First-principles data

When rhombohedral Na6Sb7S13 (space group R-3) is calculated with r2SCAN+rVV10, the net moment is 0.0 μB per atom.

When TmAgTe2 (space group R3m) is calculated with r2SCAN+rVV10, the volume is 31 Å³ per atom.